Computed values

Crystal & Case & Functional & Result \\
\hline
second intermediate in the aqueous cleavage of the Ge-Ge bond of GeH(OH)2-GeH3 (a cluster model of germanium) by NH2O⁻ & 3 further explicit waters, etchant at 1 mol/L, associative path; at this point: with the bond broken and a new group on the center & ωB97M-V/SMD//B3LYP-D4 & intrinsic atomic orbital (IAO) charge on the Ge center 1.48 e; IAO-derived partial atomic charge on the Ge being displaced -0.39 e \\
the third transition state in the aqueous oxidation of the Ge-Si bond of Ge(SiH3)2(OH)-SiH3 (a cluster model of SiGe) by H2O2 with HF & 3 further explicit waters, etchant at 1 mol/L, its parts already together, multistep oxidation; at this point: Ge-O forms, O-O breaks and 3 H transfers & ωB97M-V/SMD//B3LYP-D4 & intrinsic atomic orbital (IAO) charge on the Ge center 0.00 e; IAO-derived partial atomic charge on the Si being displaced 1.09 e; Wiberg index of the developing Ge···O bond 0.18 \\